Simulation summary

triclinic CdCuAg2Cl6 (P1); r²SCAN+U; Cl 3p orbital occupancy per atom: 5.6; occupied Cl 3p band center relative to the valence band maximum: -2.63 eV
tetragonal In3CuPd12 (P4/mmm); DFT-r2SCAN; Pd 4d orbital occupancy per atom: 9.4; Pd 4d-band center vs. EF (occupied states): -2.55 eV; Cu 3d orbital occupancy per atom: 9.7; Cu 3d-band center vs. EF (occupied states): -2.27 eV; In 5s orbital occupancy per atom: 1.1; In 5s-band center vs. EF (occupied states): -6.14 eV
cubic InNi4Mn (F-43m); DFT-r2SCAN; In 5p orbital occupancy per atom: 2.6; In 5p-band center vs. EF (occupied states): -4.18 eV
orthorhombic Sn2In2Sr3 (Immm); DFT-r2SCAN; Sn 5p orbital occupancy per atom: 3.6; Sn 5p-band center vs. EF (occupied states): -1.85 eV
triclinic C18H20Cl6N2O2Pt (P-1); r²SCAN+rVV10; C 2p orbital occupancy per atom: 2.8; occupied C 2p band center relative to the valence band maximum: -4.61 eV; O 2p orbital occupancy per atom: 5.0; occupied O 2p band center relative to the valence band maximum: -3.85 eV; Cl 3p orbital occupancy per atom: 5.4; occupied Cl 3p band center relative to the valence band maximum: -1.47 eV
orthorhombic Ga5ZnMg6 (Cmmm); DFT-r2SCAN; Zn 3d orbital occupancy per atom: 10; Zn 3d-band center vs. EF (occupied states): -7.63 eV; Ga 4s orbital occupancy per atom: 1.5; Ga 4s-band center vs. EF (occupied states): -6.08 eV; Ga 4p orbital occupancy per atom: 2.9; Ga 4p-band center vs. EF (occupied states): -3.05 eV
rhombohedral InPd8Y3 (R3m); DFT-r2SCAN; Y 4d orbital occupancy per atom: 1.9; Y 4d-band center vs. EF (occupied states): -2.75 eV; Pd 4d orbital occupancy per atom: 9.3; Pd 4d-band center vs. EF (occupied states): -3.08 eV; In 5s orbital occupancy per atom: 1.3; In 5s-band center vs. EF (occupied states): -5.66 eV
monoclinic Be2UBa2P4 (C2/m); DFT-r2SCAN; Ba 5p orbital occupancy per atom: 6.0; Ba 5p-band center vs. EF (occupied states): -14.20 eV; U 6d orbital occupancy per atom: 2.7; U 5f orbital occupancy per atom: 2.9; U 5f-band center vs. EF (occupied states): -1.26 eV; P 3p orbital occupancy per atom: 4.0
orthorhombic AuGd4LiO8 (Cmmm); DFT-r2SCAN; Gd 5d orbital occupancy per atom: 1.2; occupied Gd 5d band center relative to the valence band maximum: -2.51 eV; Gd 4f orbital occupancy per atom: 7.1; occupied Gd 4f band center relative to the valence band maximum: -2.40 eV; Au 5d orbital occupancy per atom: 8.7; occupied Au 5d band center relative to the valence band maximum: -4.53 eV
tetragonal AcLiNH (P4/nmm); DFT-r2SCAN; H 1s orbital occupancy per atom: 1.4; occupied H 1s band center relative to the valence band maximum: -3.72 eV
Be2Sn2As3P (C2); DFT-r2SCAN; Sn 5s orbital occupancy per atom: 1.3; occupied Sn 5s band center relative to the valence band maximum: -7.90 eV; Sn 5p orbital occupancy per atom: 2.2; As 4s orbital occupancy per atom: 1.4; occupied As 4s band center relative to the valence band maximum: -11.00 eV; As 4p orbital occupancy per atom: 3.6
rhombohedral Zn2Co3 (R-3m); DFT-r2SCAN; Co 3d orbital occupancy per atom: 7.8; Co 3d-band center vs. EF (occupied states): -2.66 eV; Zn 3d orbital occupancy per atom: 10; Zn 3d-band center vs. EF (occupied states): -7.95 eV
tetragonal Ga4Ru5W (P4/mmm); DFT-r2SCAN; W 5d orbital occupancy per atom: 4.6; W 5d-band center vs. EF (occupied states): -3.78 eV; Ru 4d orbital occupancy per atom: 7.4; Ru 4d-band center vs. EF (occupied states): -2.49 eV; Ga 4s orbital occupancy per atom: 0.9; Ga 4s-band center vs. EF (occupied states): -7.60 eV
trigonal Ca9Ge3N2 (P-3m1); DFT-r2SCAN; Ge 4s orbital occupancy per atom: 1.7; Ge 4s-band center vs. EF (occupied states): -7.13 eV; Ge 4p orbital occupancy per atom: 4.3; Ge 4p-band center vs. EF (occupied states): -0.80 eV; N 2p orbital occupancy per atom: 4.9; N 2p-band center vs. EF (occupied states): -1.99 eV
Ca2Ir4GaGe3 (P-4m2); DFT-r2SCAN; Ge 4s orbital occupancy per atom: 1.4; Ge 4s-band center vs. EF (occupied states): -9.63 eV; Ge 4p orbital occupancy per atom: 2.9; Ge 4p-band center vs. EF (occupied states): -4.19 eV
tetragonal ZnRh2Ta (I4/mmm); DFT-r2SCAN; Ta 5d orbital occupancy per atom: 3.9; Ta 5d-band center vs. EF (occupied states): -3.77 eV; Rh 4d orbital occupancy per atom: 8.4; Rh 4d-band center vs. EF (occupied states): -3.52 eV; Zn 3d orbital occupancy per atom: 10; Zn 3d-band center vs. EF (occupied states): -7.69 eV
tetragonal AlGa4Co (I4/mcm); DFT-r2SCAN; Co 3d orbital occupancy per atom: 8.0; Co 3d-band center vs. EF (occupied states): -1.76 eV; Ga 4s orbital occupancy per atom: 1.1; Ga 4s-band center vs. EF (occupied states): -6.25 eV; Ga 4p orbital occupancy per atom: 2.1; Ga 4p-band center vs. EF (occupied states): -3.94 eV
KAgBeBr4 (P21/m); r²SCAN+rVV10; K 3p orbital occupancy per atom: 6.0; occupied K 3p band center relative to the valence band maximum: -12.66 eV; Ag 4d orbital occupancy per atom: 9.9; occupied Ag 4d band center relative to the valence band maximum: -1.73 eV; Br 4p orbital occupancy per atom: 5.4; occupied Br 4p band center relative to the valence band maximum: -2.03 eV
orthorhombic Bi4In2Sr3 (Pnnm); r²SCAN+rVV10; In 5s orbital occupancy per atom: 1.2; In 5s-band center vs. EF (occupied states): -5.70 eV; In 5p orbital occupancy per atom: 1.9; Bi 6s orbital occupancy per atom: 1.7; Bi 6s-band center vs. EF (occupied states): -10.74 eV; Bi 6p orbital occupancy per atom: 4.2
tetragonal Al3Pd4Mg (P4/mmm); DFT-r2SCAN; Pd 4d orbital occupancy per atom: 9.4; Pd 4d-band center vs. EF (occupied states): -3.90 eV; Al 3p orbital occupancy per atom: 2.3; Al 3p-band center vs. EF (occupied states): -3.96 eV
monoclinic Bi4In3Ca (C2/m); r²SCAN+rVV10; In 5s orbital occupancy per atom: 1.6; In 5s-band center vs. EF (occupied states): -4.43 eV; In 5p orbital occupancy per atom: 1.6; Bi 6s orbital occupancy per atom: 1.8; Bi 6s-band center vs. EF (occupied states): -10.78 eV; Bi 6p orbital occupancy per atom: 3.3
Ni2Pd (Pnma); DFT-r2SCAN; Ni 3d orbital occupancy per atom: 8.8; Ni 3d-band center vs. EF (occupied states): -2.06 eV; Pd 4d orbital occupancy per atom: 9.3; Pd 4d-band center vs. EF (occupied states): -3.40 eV
monoclinic RhCuRbCl6 (C2); r²SCAN+U+rVV10; Cl 3p orbital occupancy per atom: 5.4; occupied Cl 3p band center relative to the valence band maximum: -2.64 eV
orthorhombic SnIn2Pt2IrY3 (Amm2); DFT-r2SCAN; In 5s orbital occupancy per atom: 1.1; In 5s-band center vs. EF (occupied states): -5.96 eV; In 5p orbital occupancy per atom: 2.2; In 5p-band center vs. EF (occupied states): -2.71 eV; Sn 5s orbital occupancy per atom: 1.3; Sn 5s-band center vs. EF (occupied states): -7.93 eV
LiTlTeSe3 (Cmcm); r²SCAN+rVV10; Tl 6s orbital occupancy per atom: 1.9; Tl 6s-band center vs. EF (occupied states): -4.42 eV; Tl 6p orbital occupancy per atom: 1.0; Te 5s orbital occupancy per atom: 1.9; Te 5s-band center vs. EF (occupied states): -11.44 eV; Te 5p orbital occupancy per atom: 3.2
orthorhombic GaZnAg2Cu (Imm2); DFT-r2SCAN; Ga 4s orbital occupancy per atom: 1.4; Ga 4s-band center vs. EF (occupied states): -6.51 eV; Ga 4p orbital occupancy per atom: 2.7; Ga 4p-band center vs. EF (occupied states): -3.61 eV
tetragonal CuPt3Sc2Si4 (P-4m2); DFT-r2SCAN; Si 3p orbital occupancy per atom: 3.0; Si 3p-band center vs. EF (occupied states): -4.26 eV
CaY2Ag3In3 (Amm2); DFT-r2SCAN; Y 4d orbital occupancy per atom: 2.1; Y 4d-band center vs. EF (occupied states): -2.01 eV; Ag 4d orbital occupancy per atom: 9.7; Ag 4d-band center vs. EF (occupied states): -5.30 eV; In 5s orbital occupancy per atom: 1.3; In 5s-band center vs. EF (occupied states): -5.65 eV
tetragonal Cu2PrGe2 (I4/mmm); DFT-r2SCAN; Ge 4p orbital occupancy per atom: 3.2; Ge 4p-band center vs. EF (occupied states): -3.30 eV
InGa2Sn (Cmcm); DFT-r2SCAN; In 5s orbital occupancy per atom: 1.3; In 5s-band center vs. EF (occupied states): -4.24 eV; In 5p orbital occupancy per atom: 1.4; In 5p-band center vs. EF (occupied states): -4.29 eV; Ga 4s orbital occupancy per atom: 1.3; Ga 4s-band center vs. EF (occupied states): -5.63 eV
tetragonal Tl4LiF5 (I4/m); DFT-r2SCAN; Tl 6s orbital occupancy per atom: 1.7; occupied Tl 6s band center relative to the valence band maximum: -2.85 eV; Tl 6p orbital occupancy per atom: 0.6; occupied Tl 6p band center relative to the valence band maximum: -3.14 eV; F 2p orbital occupancy per atom: 5.6; occupied F 2p band center relative to the valence band maximum: -2.93 eV
monoclinic Zn4Cu2Sr9O14 (C2/m); DFT-r2SCAN; Cu 3d orbital occupancy per atom: 9.5; occupied Cu 3d band center relative to the valence band maximum: -1.38 eV; Zn 3d orbital occupancy per atom: 9.9; occupied Zn 3d band center relative to the valence band maximum: -5.23 eV; O 2p orbital occupancy per atom: 5.4; occupied O 2p band center relative to the valence band maximum: -2.20 eV